| Formula | Case | Functional | Remark | Stable charge q for E_F at the VBM of orthorhombic Hf0.5Zr0.5O2 [e] | Stable charge q for E_F at the CBM of orthorhombic Hf0.5Zr0.5O2 [e] |
|---|---|---|---|---|---|
| O vacancy near the interface of orthorhombic Hf0.5Zr0.5O2(100) on amorphous Al2O3 | z = 5.1 Å into a-Al2O3 (z = 0 at interface 2), bonding neighbors: 3 Al | TASK | one site in one model; shallow levels aren't counted; a lower structure may be missing | 2 | 0.00 |
| oxygen-vacancy–hydrogen complex near the interface of o-Hf0.5Zr0.5O2(100) grown on a-SiO2 | 1.8 Å deep in the o-phase Hf0.5Zr0.5O2, relative to interface 1 | HSE06 | one site in one model; shallow levels aren't counted; the passivant doesn't stay bonded at the defect; a nearby site is lower; a lower state of another sort isn't counted; includes a wider rearrangement of the stack; its depth differs with its charge | 3 | -1 |